Computed values

Task: estimate the r2SCAN+rVV10 result for benzotriazole adsorbed on hydroxylated anatase TiO2(001), with 4.7 terminal OH per nm² (coverage 0.78 per nm², intact) (remark: the real surface's reconstruction is left out).
Answer: shortest bond length between an N atom of the adsorbate and an Ti atom of the surface 2.35 Å and largest-magnitude change in N-N bond length on adsorption (signed) -0.016 Å

Task: estimate the rev-vdW-DF2 result for atomic N adsorbed on Si/Ti-terminated Ti5Si3(0001) (remark: the program warned about an electronic state).
Answer: closest N(ads)–Ti(surf) contact 1.90 Å

Task: estimate the vdW-DF2 result for SiMe3(NMe2) adsorbed on TiN(111), with a full layer of O in the places of the next N (molecular adsorbate, areal density 1.08 nm⁻²) (remark: an idealized termination; a bond of the surface opens).
Answer: shortest bond length between an N atom of the adsorbate and an Ti atom of the surface 2.18 Å

Q: What does vdW-DF2 give for the clean (0001) surface of titanium with adsorbed N,N-dimethyltrimethylsilylamine (molecular adsorbate, areal density 0.84 nm⁻²) (remark: at best metastable, as a reacted form is lower in r2SCAN+rVV10)?
A: The shortest bond length between an N atom of the adsorbate and an Ti atom of the surface is 2.45 Å.

Task: estimate the RPBE result for MeNH2 adsorbed on bare C54-TiSi2(001) (molecular adsorbate, areal density 0.64 nm⁻²) (remark: the thin slab distorts; the surface is metastable, as it has a lower form).
Answer: shortest bond length between an N atom of the adsorbate and an Ti atom of the surface 2.31 Å

Q: What does rev-vdW-DF2 give for HN(CH3)2(ads) on TiSi(210) (Si-term., b < c < a)?
A: The closest N(ads)–Ti(surf) contact is 2.29 Å and the carbon–nitrogen bond length in the adsorbate is 1.48 Å.